Calculated properties

| Compound | Space group | Functional | EFG tensor eigenvalue V_zz for Y [×10²¹ V/m²] | η_Q(Y) |
|---|---|---|---|---|
| Al2Ni2Y | P4/nmm | r²SCAN | 3.00 | 0.00 |